Rb2MnSnO4 [I-4]
functional: r2SCAN+U
average electron effective mass: 0.41 m₀

LaCuF6 [R-3m]
functional: r2SCAN
average electron effective mass: 24.00 m₀

PdPtTeO6 [P-31c]
functional: r2SCAN
average electron effective mass: 1.50 m₀

RbKMg2Bi2 [P4mm]
functional: r2SCAN+rVV10
average electron effective mass: 0.11 m₀